Simulation summary

When trigonal Ta$_2$W$_7$ in P$\bar{3}$m1 is calculated with MS2 (remark: doubtful: it includes the strain energy of another functional's geometry), the energy of formation is -0.08 eV per atom.
We ran optPBE-vdW on tetragonal Ag$_9$Cr$_2$Ti in P4/mmm and found that its density of states within about 0.4 eV of the Fermi level is 0.592 states/eV per atom, its spin polarisation near the Fermi level is 20.54 % and its largest spin moment on one atom is 3.851 μB.
We ran SOGGA on rhombohedral AlCo$_3$CuTa in R3m and found that its net moment is 0.25 μB per atom.
We ran DFT-HSE06 on orthorhombic CoGa$_2$O$_6$ in Pnnm (on the lattice of IrGa2O6) and found that its largest spin moment on one atom is 0.787 μB.
We ran DFT-r2SCAN on orthorhombic LuNO$_2$Ti in Imma and found that its volume is 11.2 Å³ per atom.
We ran DFT-HSE06 on cubic AsCoPt in F$\bar{4}$3m and found that its calculated band gap is 0.00 eV.
We ran DFT-HSE06 on VO2 in P21/c and found that its largest spin moment on one atom is 1.046 μB.
We ran TM on hexagonal HfPPd in P$\bar{6}$2m and found that its energy of formation is -1.05 eV per atom.
We ran DFT-r2SCAN on Ta2Si in I4/mcm and found that its density of states within about 0.2 eV of the Fermi level is 0.499 states/eV per atom.
When hexagonal SV in P6$_3$mc is calculated with optPBE-vdW, the net moment is 1.40 μB per atom.
We ran DFT-PBEsol on rhombohedral Mg$_2$S$_2$Te$_3$Zn$_3$ in R3m and found that its hole mass (harmonic mean over directions) is 0.278 m_e.
We ran DFT-PBEsol on hexagonal Ni$_7$V in P$\bar{6}$m2 (remark: doubtful: the average over energy may be far from the value at the Fermi level itself, and can even change the other way) and found that its density of states within about 0.2 eV of the Fermi level is 1.603 states/eV per atom.
We ran DFT (LDA) on orthorhombic BrI$_5$Zr$_2$ in Amm2 and found that its volume is 34.1 Å³ per atom.
In the lab, Xe (solid, Fm-3m) shows a refractive index of 1.443 (at 546.1 nm, solid at the triple point). We ran DD-r2SCANH on cubic Xe in Fm$\bar{3}$m (remark: doubtful: the result may owe much to the strain of another method's geometry) and found that its onset of strong absorption (10 per μm) is 10.45 eV, its reflectance at 589 nm is 3.286 %, its refractive index at 589 nm is 1.443, its refractive index at 193 nm is 1.530 and its extinction coefficient at 193 nm is 0.000.
When cubic CH$_4$ in I$\bar{4}$3m (at 0.5 GPa) is calculated with non-SCC DFTB+LJ (tight binding), the calculated band gap is 20.20 eV.
We ran MACE-MPA-0 (machine-learned potential) on cubic Ru$_3$V in Pm$\bar{3}$m (remark: without LO-TO splitting) and found that its top optical phonon is 146 cm⁻¹.